DFT results

compound & space group & system & method & remark & result \\
\hline
Σ3 (111)[1$\bar{1}$0] symmetric tilt grain boundary of CsCl-structured RuAl with substitutional Ni on Ru sites & - & boundary loaded with 3.24 solute atoms per nm² & PBEsol + Landauer transport & the same calculation in r2SCAN missed its lab check on pure metals' clean boundaries; the solute hardly binds there; the solute's site lies off the boundary plane; may not be converged & specific resistance added to the clean boundary's -0.34 fΩ m²; specific resistance 1.15 fΩ m²; mean electron reflection probability 61.5 %; Landauer conductance per area 0.5333 ×10¹⁵ S/m² \\
gaseous Ir(MeCp)(chd) & - & chd: 1,3-cyclohexadiene & ωB97X-D3(BJ) & - & dipole moment 1.13 D \\
bare TiN(100) & - & bis(ethylcyclopentadienyl)ruthenium adsorbed on a full inhibitor layer of HCOOH (bound by HCOOH → CHO2* + ½ H2; 5.6 per nm²), less one molecule per cell,, 1.78 nm² cell & transition-state theory on optB88-vdW//r2SCAN+rVV10 & not checked against measurements; with estimated vibrations & Arrhenius activation energy of molecular desorption (250 °C) 0.97 eV; log10 of the rate constant of molecular desorption in s⁻¹ (150 °C) 6.6; log10 of the rate constant of molecular desorption in s⁻¹ (250 °C) 8.9; log10 of the rate constant of molecular desorption in s⁻¹ (350 °C) 10.4 \\
EtI adsorbed on amorphous Si2N2O with 1.7 NH2, 3.4 OH and 3.4 NH per nm² & - & molecular adsorbate, areal density 0.85 nm⁻² & r2SCAN+rVV10 & not checked against measurements; one small patch, and a learned potential made the glass; the surface is metastable, as it has a lower form & adsorption energy (negative if bound) -0.53 eV \\
gaseous Hf(NEtMe) & - & name: (ethylmethylamido)hafnium & B2GP-PLYP-D3(BJ)//ωB97X-D3(BJ) & not checked against measurements; spin-contaminated & vertical ionization energy 5.92 eV \\
reaction Al(iPr-amd)(CH3)2* → Al(CH3)2* + iPr-amd* on Al-terminated θ-CuAl2(001) & - & iPr-amd: N,N'-diisopropylacetamidinate & RPBE//rev-vdW-DF2 & the top lies below the separated reactants or products & energy of the transition state relative to the gas-phase reactant 1.11 eV \\
gas-phase dissociative electron attachment e⁻ + As2 → As⁻ + As & - & parent molecule: diarsenic & B2GP-PLYP-D3(BJ)//ωB97X-D3(BJ) & not checked against measurements & thermochemical threshold energy at 0 K 3.15 eV \\
ZrO2 & Pca21 & Be on Zr's site & HSE06 & the host's gap may be too narrow & transition level above valence band (0/-2) 1.60 eV; transition level below conduction band (0/-2) 3.92 eV \\
N1 V2 & P$\bar{3}$1m & Cu substituting for vanadium, element-rich limits at μ$_i$ = μ$_i$(pure element) or where a vacancy formation energy reaches zero, other compounds neglected & RPBE on r2SCAN geometries & not checked against measurements & solution energy (V-rich, Cu from bulk Cu) 2.63 eV; solution energy (N-rich, Cu from bulk Cu) 1.35 eV \\
gas-phase EI fragmentation Ru(O)H$_2$ + e⁻ → [Ru(O)H]⁺ + H + 2e⁻ & - & - & B2GP-PLYP-D3(BJ)//ωB97X-D3(BJ) & not checked against measurements; a ground state's spin is unsure & thermochemical threshold energy at 0 K 11.73 eV \\
amorphous InGaZnO$_4$ cooled from the melt at 270 K/ps & - & In atom (neighbours O at 2.05, 2.06, 2.08 and 2.08 Å; nearest metal Zn at 3.00 Å; 2.4 Å from the defect) at an O vacancy (charge +2; the missing O was bonded to 1 In and 2 Zn; nearest metals Zn at 1.9 Å, Zn at 2.3 Å, In at 2.4 Å, Zn at 3.3 Å and In at 3.3 Å) & HSE06 on r2SCAN geometries & such values missed their lab check, which had only other elements; a learned potential made the glass & quadrupole coupling C_Q of ¹¹⁵In 535 MHz; field-gradient asymmetry η 0.47 \\
Si-I & - & C–O defect pair (C$_\text{i}$–O$_\text{i}$), charge 0, atom: O with 3 Si at 1.75 to 1.86 Å, part of the defect & HSE06 ΔSCF on r2SCAN geometries & such values missed their lab check; one k-point can split like atoms by about 0.3 eV & core-level O 1s binding-energy shift (relative to interstitial O at charge 0) 1.51 eV \\
Y_Hf–V_O pair at the 180° domain wall lying in the (010) plane of the polar o-phase (Pca2₁) of HfO$_2$ & - & same sign of tetragonal distortion in both domains, no polar-layer offset, defect of charge +1 at fractional coordinates (0, 0, 0) and (0.25, -0.25, 0.25) of the paraelectric parent, 3-coordinated oxygen site, wall area 53 Å² per defect & r2SCAN+rVV10 & not checked against measurements; uncorrected for its images' field, which can attract the wall & size of its energy difference between the two domains 0.078 eV \\
CoCp(CO)2 adsorbed on Co/Si-terminated CoSi(100) precovered with 20.5 Co per nm² & - & 1.56 nm² cell & rev-vdW-DF2 & a pose with a barely broken bond is lower; an adsorbed state may be short-lived; it may split as it lands & net Bader charge on the adsorbate -1.24 e; work function change on adsorption -0.26 eV; highest harmonic wavenumber of the adsorbate 3091 cm-1 \\
α-Bi$_2$Te$_3$ & - & C substituting for Te, at the 6c lattice site, which has 3 bismuth and 2 tellurium atoms as neighbours (mean distance 3.36 Å) & HSE06 & this charge state isn't settled & distance from the C atom to its nearest neighbour, Bi (charge -2) 2.25 Å; displacement of the C atom from the lattice site (charge -2) 0.71 Å \\
α-quartz SiO$_2$ & - & Hf–vacancy defect pair (Hf$_\text{Si}$–v$_\text{O}$), charge -1, spin 1/2, about C1 symmetry, nucleus: O with 2 Si at 1.59 to 1.68 Å, 3.87 Å from the atom with the most spin & r2SCAN on HSE06 geometries & a lower, rearranged state exists; in a test radical the isotropic part was over 25% off the all-electron value & isotropic ¹⁷O hyperfine coupling a -10.8 MHz; axial ¹⁷O hyperfine coupling b (A∥ = a + 2b) -2.91 MHz \\
adsorbate-free Ru(0001) & - & C atom (in C14H17Ru; bonded to 3 C and Ru; C-C 1.44 to 1.50 Å, C-Ru 2.18 Å) of the adsorbed product of the step Ru(EtCp)2 → C14H17Ru* + H* (Ru(EtCp)2 dissociates at a C-H bond of an ethyl's CH3), adsorbed at a surface density of 0.99 × 10¹⁴ per cm² & RPBE ΔSCF on r2SCAN+rVV10 geometries & its lab check passed, but had no case like this; the product may have lower forms & core-level C 1s binding energy (from the Fermi level, calibrated to one measured line) 285.30 eV \\
gaseous Mo(CO)2(NO) & - & name: dicarbonyl(nitrosyl)molybdenum & ωB97X-D3(BJ) & - & Hirshfeld charge on the Mo atom 0.49 e; least positive Hirshfeld charge on one carbonyl ligand -0.16 e; most positive Hirshfeld charge on one carbonyl ligand -0.12 e; Hirshfeld charge on the nitrosyl ligand -0.22 e; Hirshfeld spin population on the Mo atom 0.31; lowest Hirshfeld spin population on one carbonyl ligand 0.06 \\
gaseous Te(OH)(OEt)⁺ & - & doublet, cation of: ethoxo(hydroxo)tellurium & ωB97X-D3(BJ) & - & Hirshfeld charge on the Te atom 0.90 e; Hirshfeld charge on the hydroxo ligand 0.00 e; Hirshfeld charge on the ethoxo ligand 0.10 e; Hirshfeld spin population on the Te atom 0.72; Hirshfeld spin population on the hydroxo ligand 0.09; Hirshfeld spin population on the ethoxo ligand 0.19 \\
gas-phase reaction [SnMe2]2 → 2 SnMe2 & - & - & ωB97M(2)//PBE0-D3(BJ) & - & dissociation enthalpy at 298 K 122.9 kJ/mol \\
amorphous 1:3:6 indium-gallium-zinc oxide & - & Zn atom (bonded to 3 O; 1.44 Å from the defect) at an O vacancy holding one H (charge -1; as H on metal; the missing O was bonded to 1 Ga and 3 Zn; nearest metals Zn at 1.4 Å, Zn at 1.4 Å, Zn at 1.6 Å, Zn at 3.4 Å and Zn at 3.4 Å) & HSE06 on r2SCAN geometries & such values missed their lab check; a learned potential made the glass; metals trap two of the electrons, and in HSE06 such forms are almost never as stable as charge +1 & quadrupole coupling C_Q of ⁶⁷Zn 22.1 MHz \\
eta-AuSn$_4$ & Ccce & relaxed using the r2SCAN functional, c the shortest axis and b the longest & LAK & - & mean Fermi velocity 9.06 ×10⁵ m/s \\
gas-phase fragmentation of the CrO$_2$(NH$_2$)$_2$⁻ anion to O⁻ and neutral CrO(NH$_2$)$_2$ & - & - & ωB97M-V//ωB97X-D3(BJ) & not checked against measurements; unsure, as CCSD(T) disagrees; the double hybrid and the other functionals disagree & dissociation energy at 0 K 5.14 eV \\
the gas-phase dissociative electron attachment e⁻ + CF3CHF → CF3⁻ + CHF & - & parent molecule: 1,2,2,2-tetrafluoroethyl radical & B2GP-PLYP-D3(BJ)//ωB97X-D3(BJ) & not checked against measurements & thermochemical threshold energy at 0 K 2.25 eV \\